Q: What does r2SCAN+rVV10 give for Na2LaPrS4 (P2/m)?
A: The electron effective mass mn* (density of states) is 0.96 m0, the effective density of states in the conduction band at 300 K is 2.4e+19 cm⁻³, the energy of the next conduction band above the lowest one is 0.04 eV, the hole effective mass is 1.6 m0, the hole density-of-states effective mass is 4.5 m0 and the effective density of states at the valence band edge at 300 K is 2.4e+20 cm⁻³.

Task: estimate the r2SCAN+rVV10 result for Rb2SnBr4 (Cmmm).
Answer: electron effective mass mn* (density of states) 3.1 m0, effective density of states in the conduction band at 300 K 1.4e+20 cm⁻³, energy of the next conduction band above the lowest one 1.04 eV, hole effective mass 4.2 m0, hole density-of-states effective mass 7.1 m0 and effective density of states at the valence band edge at 300 K 4.8e+20 cm⁻³

Q: What does DFT-r2SCAN give for TlBa2AcO5 (Cmc21)?
A: The electron effective mass mn* (density of states) is 0.53 m0, the effective density of states in the conduction band at 300 K is 9.7e+18 cm⁻³, the energy of the next conduction band above the lowest one is 0.43 eV, the hole effective mass is 3.0 m0, the hole density-of-states effective mass is 7.9 m0 and the effective density of states at the valence band edge at 300 K is 5.6e+20 cm⁻³.

Task: estimate the DFT-r2SCAN result for Fr2NaYF6 (Fm-3m).
Answer: electron effective mass mn* (density of states) 0.40 m0, effective density of states in the conduction band at 300 K 6.3e+18 cm⁻³, energy of the next conduction band above the lowest one 1.29 eV, hole effective mass 5.2 m0, hole density-of-states effective mass 25 m0 and effective density of states at the valence band edge at 300 K 3e+21 cm⁻³

Task: estimate the DFT-r2SCAN result for BaGaAsO (P63mc).
Answer: electron effective mass mn* (density of states) 0.32 m0, effective density of states in the conduction band at 300 K 4.6e+18 cm⁻³, energy of the next conduction band above the lowest one 0.00 eV, hole effective mass 0.60 m0, hole density-of-states effective mass 1.3 m0 and effective density of states at the valence band edge at 300 K 3.7e+19 cm⁻³

Task: estimate the r2SCAN+U result for Rb3WCl2F6 (P-3m1).
Answer: electron effective mass mn* (density of states) 36 m0, effective density of states in the conduction band at 300 K 5.5e+21 cm⁻³, energy offset of the next same-spin conduction band 0.00 eV, hole density-of-states effective mass 22 m0, effective density of states at the valence band edge at 300 K 2.5e+21 cm⁻³ and energy separation to the next valence band of the same spin 1.03 eV

Task: estimate the r2SCAN+rVV10 result for Na3Y2UTe6 (C2/m).
Answer: electron effective mass mn* (density of states) 1.0 m0, effective density of states in the conduction band at 300 K 2.6e+19 cm⁻³, energy offset of the next same-spin conduction band 0.00 eV, hole effective mass 40 m0, hole density-of-states effective mass 16 m0 and effective density of states at the valence band edge at 300 K 1.6e+21 cm⁻³

Q: What does r2SCAN+rVV10 give for Ba2CdPuS5 (Cmc21)?
A: The electron effective mass mn* (density of states) is 8.1 m0, the effective density of states in the conduction band at 300 K is 5.8e+20 cm⁻³, the energy offset of the next same-spin conduction band is 0.00 eV, the separation between Ec↑ and Ec↓ is 1.34 eV, the hole effective mass is 3.6 m0 and the hole density-of-states effective mass is 2.3 m0.

Task: estimate the r2SCAN+U result for FeF2 (C2/m).
Answer: electron effective mass mn* (density of states) 0.34 m0, effective density of states in the conduction band at 300 K 5e+18 cm⁻³, energy offset of the next same-spin conduction band 0.67 eV, separation between Ec↑ and Ec↓ 0.20 eV, hole effective mass 41 m0 and hole density-of-states effective mass 28 m0

Task: estimate the r2SCAN+rVV10 result for K2Mg2Se2S (C2/m).
Answer: electron effective mass mn* (density of states) 0.28 m0, effective density of states in the conduction band at 300 K 3.8e+18 cm⁻³, energy of the next conduction band above the lowest one 1.35 eV, hole effective mass 2.0 m0, hole density-of-states effective mass 3.4 m0 and effective density of states at the valence band edge at 300 K 1.6e+20 cm⁻³

Task: estimate the DFT-r2SCAN result for CaCd5O6 (C2/m).
Answer: electron effective mass mn* (density of states) 0.21 m0, effective density of states in the conduction band at 300 K 2.4e+18 cm⁻³, energy of the next conduction band above the lowest one 4.64 eV, hole effective mass 1.4 m0, hole density-of-states effective mass 3.5 m0 and effective density of states at the valence band edge at 300 K 1.6e+20 cm⁻³

Task: estimate the DFT-r2SCAN result for layered perovskite Ca3Ti2O7.
Answer: electron effective mass mn* (density of states) 2.3 m0, effective density of states in the conduction band at 300 K 8.7e+19 cm⁻³, energy of the next conduction band above the lowest one 0.01 eV, hole effective mass 7.4 m0, hole density-of-states effective mass 14 m0 and effective density of states at the valence band edge at 300 K 1.3e+21 cm⁻³

Q: What does DFT-r2SCAN give for Ca3CrN4 (Pmn21)?
A: The electron effective mass mn* (density of states) is 5.9 m0, the effective density of states in the conduction band at 300 K is 3.6e+20 cm⁻³, the energy of the next conduction band above the lowest one is 0.00 eV, the hole effective mass is 3.4 m0, the hole density-of-states effective mass is 3.9 m0 and the effective density of states at the valence band edge at 300 K is 1.9e+20 cm⁻³.

Task: estimate the DFT-r2SCAN result for LaCrO4F (C2/m).
Answer: electron effective mass mn* (density of states) 2.2 m0, effective density of states in the conduction band at 300 K 8.4e+19 cm⁻³, energy of the next conduction band above the lowest one 0.13 eV, hole effective mass 7.0 m0, hole density-of-states effective mass 7.8 m0 and effective density of states at the valence band edge at 300 K 5.5e+20 cm⁻³

Q: What does r2SCAN+U give for FrMoF4 (P4/mbm)?
A: The electron effective mass mn* (density of states) is 2.3 m0, the effective density of states in the conduction band at 300 K is 8.9e+19 cm⁻³, the energy offset of the next same-spin conduction band is 0.48 eV, the hole effective mass is 35 m0, the hole density-of-states effective mass is 31 m0 and the effective density of states at the valence band edge at 300 K is 4.3e+21 cm⁻³.

Q: What does r2SCAN+rVV10 give for K2Ac2US6 (C2/m)?
A: The electron effective mass mn* (density of states) is 6.4 m0, the effective density of states in the conduction band at 300 K is 4.1e+20 cm⁻³, the energy offset of the next same-spin conduction band is 0.05 eV, the separation between Ec↑ and Ec↓ is 0.71 eV, the hole effective mass is 9.0 m0 and the hole density-of-states effective mass is 7.7 m0.